formula; space group; case; method; conduction band minimum below the vacuum level [eV]
Zr2N2Te(11-20) surface; P6_3/mmc; film thickness 7.3 Å; GGA-PBEsol; 4.37
Sr2ZnO2I2; -; N atom occupying an O lattice site in a sheet, 1 out of 8; r²SCAN; 5.01
Sr2SiO4 (strontium orthosilicate); Fddd; (010) surface plane, film thickness 12.7 Å; vdW-DF-cx; 2.04
Cs3RbNa2As2(11-20) surface; P3m1; film thickness 13.5 Å; HSE; 2.11
YInGaN3(001) surface; P2_1; film thickness 10.6 Å; HSE; 1.95
AuInTe2; Pccm; atomically thin sheet, 1 layer thick; TASK; 3.46
Hf2TiS6; -; atomically thin sheet; DFT-LDA; 5.73
GaS2; P-1; sheet, 1 layer; HSE06+D3; 3.37